DFT results

HoInCl6 (F222), (110) surface
functional: r2SCAN+rVV10
energy of adsorption of CO using the density functional chosen for this attempt: -0.71 eV

AlTbCl$_{6}$ (01-12) (R-3)
functional: r2SCAN+rVV10
energy of adsorption of CO using the density functional chosen for this attempt: -0.64 eV